Ga2Al2AsSb3 [Pm], S substituting for As (next to 1 Al and 3 Ga), 1 in 4 | WC (remark: doubtful: it includes the strain energy of another functional's geometry) | substitution energy: 0.03 eV
Ta2VO6 [P42/mnm], S substituting for O (site 2 of 2), 1 in 24 | OFR2 (remark: not the ground state; doubtful: it includes the strain energy of another functional's geometry) | substitution energy: 4.37 eV
Mo2Sb3 [C2/m], Cd substituting for Sb (site 3 of 3), 1 in 18 | optB88-vdW (remark: doubtful: it includes the strain energy of another functional's geometry) | substitution energy: 0.34 eV
NbRu2Ni [P4/mmm], Ti substituting for Nb, 1 in 8 | HSE06 (remark: doubtful: it includes the strain energy of another functional's geometry) | substitution energy: -0.22 eV
beta-HgS [F-43m], P substituting for S, 1 in 16 | vdW-DF-cx (remark: doubtful: it includes the strain energy of another functional's geometry) | substitution energy: 1.41 eV
Mg3Au12In [P4/mmm], Ga substituting for Au (site 4 of 5), 1 in 24 | r2SCAN (remark: doubtful) | substitution energy: 0.21 eV
Cd4 Mg3 S6 Se1 [Cm, #8], Ga on the Cd site (site 1 of 4), 1 in 8 | r²SCAN+rVV10 | substitution energy: 1.24 eV
Fe1 Ni7 Pd2 [P2/m, #10], Co on the Pd site, 1 in 6 | r2SCAN | substitution energy: -0.13 eV